Crystal	Symmetry	Case	Method	Remark	Result
CuFeSeTe	Pmm2	+0.8% biaxial strain in the (001) plane	rev-vdW-DF2	-	calculated electronic band gap 0.0 eV
gallium aluminum phosphide (GaAlP2)	R3m	-	PBE+D3(BJ)	-	volume 20 Å3/atom
Sn3SSeTe	C2	C2 order with 57% unlike pairs	PET-OMat-S (machine-learned potential)	-	volume 29 Å3/atom
Al3AgSn intermetallic	Cm	at 5 GPa	SevenNet-l3i5 (machine-learned potential)	doubtful	volume 18 Å3/atom
AgAl	P-6m2	+0.8% uniaxial strain along [0001]	PBE	-	lowest optical-branch frequency at the BZ center (negative for an imaginary mode) 122.1 cm⁻¹
In3Ag5 intermetallic	Pm	-	PBEsol	-	mean distance between the indium site and the 12 closest atoms 3.045 Å
Ti4CdAlC2	P-6m2	-	MACE-MPA-0 (machine-learned potential)	without LO-TO splitting	top zone-centre optical mode 534 cm⁻¹
Al3P2As	P3m1	-0.5% uniaxial strain along [0001]	PBEsol	-	ε(0) 11
HfW2S3Se3	-	freestanding sheet, +1% biaxial strain in its plane	r2SCAN	-	calculated electronic band gap 0.4 eV
zinc tin oxide (ZnSnO2)	I4mm	-	PBE+D3(BJ)	-	enthalpy of formation -1.2 eV per atom
Ti2AlC MAX phase	P63/mmc	at 9 GPa	PBE	-	(V − V_0)/V_0 -5.632 %
Fe5Co3PtNi intermetallic	Amm2	-	PET-OMat-S (machine-learned potential)	-	G_Hill 49.30 GPa; modulus of elasticity (Hill average) 133.8 GPa; VRH Poisson's ratio 0.357; polycrystalline longitudinal elastic wave velocity v_l 4.709 km/s; S-wave velocity of the polycrystalline material 2.223 km/s; Debye temperature (elastic) 327.0 K